Computed values

ordered In0.2Ga0.8P [R3m] by SOGGA (remark: doubtful) => m_e* 0.19 mₑ